First-principles data

Calculations on CdZn6Se7 (R3m) with DFT-PBEsol yield a second-order elastic constant C13 of 38.80 GPa, a second-order elastic constant C33 of 114.4 GPa, a second-order elastic constant C44 of 22.26 GPa, a VRH Poisson's ratio of 0.318, a v_L (polycrystal) of 4.229 km/s and a transverse wave speed c_T in a polycrystalline solid of 2.186 km/s.
Calculations on RbLiCdS2 (I-4m2) with DFT-PBEsol yield a second-order elastic constant C13 of 13.48 GPa, a second-order elastic constant C33 of 43.12 GPa, a second-order elastic constant C44 of 8.24 GPa, a VRH Poisson's ratio of 0.276, a v_L (polycrystal) of 3.491 km/s and a transverse wave speed c_T in a polycrystalline solid of 1.941 km/s.
Calculations on RbK2I3 (P-3m1) with vdW-DF yield a second-order elastic constant C13 of 10.24 GPa, a second-order elastic constant C33 of 17.36 GPa, a second-order elastic constant C44 of 10.06 GPa, a VRH Poisson's ratio of 0.288, a v_L (polycrystal) of 2.598 km/s and a transverse wave speed c_T in a polycrystalline solid of 1.417 km/s.
With rev-vdW-DF2, we obtain for SiSbH (P3m1) a second-order elastic constant C13 of 5.83 GPa, a second-order elastic constant C33 of 15.49 GPa, a second-order elastic constant C44 of 7.29 GPa and a VRH Poisson's ratio of 0.200.